compound  symmetry  functional  cell volume per atom [Å^3/atom]
ordered Sb₂Se₁.₅S₁.₅  P2₁/m  r2SCAN+rVV10  26.4